N3NbTiZr (space group Imm2)
functional: PBEsol+DMFT
largest long-lived d-shell local moment in the paramagnetic state: 0.108 μB
largest instantaneous d-shell magnetic moment: 1.605 μB
quasi-particle mass in units of the bare band mass: 1.127

NiRu2W (space group P4/mmm)
functional: PBEsol+DMFT
largest long-lived d-shell local moment in the paramagnetic state: 0.099 μB
largest instantaneous d-shell magnetic moment: 1.528 μB
quasi-particle mass in units of the bare band mass: 1.212

CoSi2Y (space group Cmcm), on the lattice of LaCoSi2
functional: PBEsol+DMFT
largest long-lived d-shell local moment in the paramagnetic state: 0.333 μB
largest instantaneous d-shell magnetic moment: 1.395 μB
quasi-particle mass in units of the bare band mass: 1.511

Fe6SnGe (space group P4/mmm), on the lattice of Fe6AlGe
functional: PBEsol+DMFT
largest long-lived d-shell local moment in the paramagnetic state: 1.671 μB
largest instantaneous d-shell magnetic moment: 2.255 μB

AsRhSe (space group P2_13)
functional: PBEsol+DMFT
largest long-lived d-shell local moment in the paramagnetic state: 0.030 μB
largest instantaneous d-shell magnetic moment: 1.179 μB

TiTaNbMo3 (space group Cmm2)
functional: PBEsol+DMFT
largest long-lived d-shell local moment in the paramagnetic state: 0.199 μB
largest instantaneous d-shell magnetic moment: 1.762 μB
quasi-particle mass in units of the bare band mass: 1.117

CaRh2Sn2 (space group Fmmm)
functional: PBEsol+DMFT
largest long-lived d-shell local moment in the paramagnetic state: 0.039 μB
largest instantaneous d-shell magnetic moment: 1.136 μB
quasi-particle mass in units of the bare band mass: 1.068

TiNiPtAl (space group F-43m)
functional: PBEsol+DMFT
largest long-lived d-shell local moment in the paramagnetic state: 0.151 μB
largest instantaneous d-shell magnetic moment: 1.574 μB
quasi-particle mass in units of the bare band mass: 1.303

CN3Ti3V (space group Pmm2)
functional: PBEsol+DMFT
largest long-lived d-shell local moment in the paramagnetic state: 0.624 μB
largest instantaneous d-shell magnetic moment: 1.893 μB
quasi-particle mass in units of the bare band mass: 1.490

AuTi2W (space group Ama2)
functional: PBEsol+DMFT
largest long-lived d-shell local moment in the paramagnetic state: 0.135 μB
largest instantaneous d-shell magnetic moment: 1.635 μB
quasi-particle mass in units of the bare band mass: 1.112

AlCoMnTa (space group F-43m), at 4.5 GPa
functional: PBEsol+DMFT
largest long-lived d-shell local moment in the paramagnetic state: 0.069 μB
largest instantaneous d-shell magnetic moment: 1.704 μB

RuB2 (space group Pmmn), +0.5% biaxial strain in the (100) plane
functional: PBEsol+DMFT
largest long-lived d-shell local moment in the paramagnetic state: 0.058 μB
largest instantaneous d-shell magnetic moment: 1.505 μB
quasi-particle mass in units of the bare band mass: 1.075

Ni2PdZn3 (space group P4/mmm)
functional: PBEsol+DMFT
largest long-lived d-shell local moment in the paramagnetic state: 0.051 μB
largest instantaneous d-shell magnetic moment: 0.883 μB
quasi-particle mass in units of the bare band mass: 1.173

CoPd2RuSi2 (space group P-4m2)
functional: PBEsol+DMFT
largest long-lived d-shell local moment in the paramagnetic state: 0.774 μB
largest instantaneous d-shell magnetic moment: 1.552 μB
quasi-particle mass in units of the bare band mass: 1.702

TiMoN2 (space group I41/amd)
functional: PBEsol+DMFT
largest long-lived d-shell local moment in the paramagnetic state: 0.250 μB
largest instantaneous d-shell magnetic moment: 1.691 μB
quasi-particle mass in units of the bare band mass: 1.232

NiPt (space group C2/m)
functional: PBEsol+DMFT
largest long-lived d-shell local moment in the paramagnetic state: 0.523 μB
largest instantaneous d-shell magnetic moment: 1.056 μB
quasi-particle mass in units of the bare band mass: 2.359

L12 Ni3Pt (space group Pm-3m), +1.5% biaxial strain in the (001) plane, other dimensions held
functional: PBEsol+DMFT
largest long-lived d-shell local moment in the paramagnetic state: 0.365 μB
largest instantaneous d-shell magnetic moment: 1.061 μB
quasi-particle mass in units of the bare band mass: 2.118

NbV3 (space group P4/mmm), on the lattice of V3W
functional: PBEsol+DMFT
largest long-lived d-shell local moment in the paramagnetic state: 0.362 μB
largest instantaneous d-shell magnetic moment: 1.927 μB
quasi-particle mass in units of the bare band mass: 1.315

AgNiP (space group F-43m)
functional: PBEsol+DMFT
largest long-lived d-shell local moment in the paramagnetic state: 0.121 μB
largest instantaneous d-shell magnetic moment: 1.011 μB
quasi-particle mass in units of the bare band mass: 1.422

Co2Al2Si (space group P-3m1)
functional: PBEsol+DMFT
largest long-lived d-shell local moment in the paramagnetic state: 0.105 μB
largest instantaneous d-shell magnetic moment: 1.312 μB
quasi-particle mass in units of the bare band mass: 1.263

BaFeMnP2 (space group I-4m2)
functional: PBEsol+DMFT
remark: doubtful: the result may owe much to the strain of another method's geometry
largest long-lived d-shell local moment in the paramagnetic state: 2.462 μB
largest instantaneous d-shell magnetic moment: 2.974 μB

CMn3Pd (space group Pm-3m)
functional: PBEsol+DMFT
remark: not the ground state
largest long-lived d-shell local moment in the paramagnetic state: 3.404 μB
largest instantaneous d-shell magnetic moment: 3.591 μB

RuAg4 (space group R-3m), on the lattice of RuPt4
functional: PBEsol+DMFT
largest long-lived d-shell local moment in the paramagnetic state: 0.519 μB
largest instantaneous d-shell magnetic moment: 1.644 μB
quasi-particle mass in units of the bare band mass: 1.406

Ca2RhNiZn (space group Imm2), at 3 GPa
functional: PBEsol+DMFT
largest long-lived d-shell local moment in the paramagnetic state: 0.051 μB
largest instantaneous d-shell magnetic moment: 0.939 μB
quasi-particle mass in units of the bare band mass: 1.131

ruthenium(III) bromide (space group C2/m)
functional: PBEsol+DMFT
largest long-lived d-shell local moment in the paramagnetic state: 0.793 μB
largest instantaneous d-shell magnetic moment: 1.491 μB
quasi-particle mass in units of the bare band mass: 2.324

IrRuSc2 (space group P4/mmm)
functional: PBEsol+DMFT
largest long-lived d-shell local moment in the paramagnetic state: 0.061 μB
largest instantaneous d-shell magnetic moment: 1.421 μB
quasi-particle mass in units of the bare band mass: 1.041

IrMn2Rh3Ta2 (space group Fmmm)
functional: PBEsol+DMFT
largest long-lived d-shell local moment in the paramagnetic state: 2.518 μB
largest instantaneous d-shell magnetic moment: 2.985 μB

MoTa (space group Cmme)
functional: PBEsol+DMFT
largest long-lived d-shell local moment in the paramagnetic state: 0.078 μB
largest instantaneous d-shell magnetic moment: 1.749 μB
quasi-particle mass in units of the bare band mass: 1.041

3R-MoSSe (space group R3m), at 4 GPa
functional: PBEsol+DMFT
largest long-lived d-shell local moment in the paramagnetic state: 0.000 μB
largest instantaneous d-shell magnetic moment: 1.735 μB

CoMnZn4 (space group P4/mmm), -3% uniaxial strain along [100]
functional: PBEsol+DMFT
largest long-lived d-shell local moment in the paramagnetic state: 2.754 μB
largest instantaneous d-shell magnetic moment: 3.075 μB

cubic BaFeO3 (space group Pm-3m)
functional: PBEsol+DMFT
largest long-lived d-shell local moment in the paramagnetic state: 3.810 μB
largest instantaneous d-shell magnetic moment: 3.966 μB

Pd2W (space group I4/mmm)
functional: PBEsol+DMFT
largest long-lived d-shell local moment in the paramagnetic state: 0.009 μB
largest instantaneous d-shell magnetic moment: 0.827 μB
quasi-particle mass in units of the bare band mass: 1.023